Simulation summary

| compound | space group | theory | result |
|---|---|---|---|
| AlV3Zr2 | R-3m | hybrid DFT (HSE06) | density of states within about 0.2 eV of the Fermi level 1.261 states/eV per atom |
| Zr3ScC | Pm-3m | DFT (r2SCAN) | density of states within about 0.2 eV of the Fermi level 0.971 states/eV per atom; shear modulus (Hill average) 62.68 GPa; Young's modulus (Hill average) 160.2 GPa; elastic constant C11 207.3 GPa; elastic constant C12 77.06 GPa; elastic constant C44 61.09 GPa |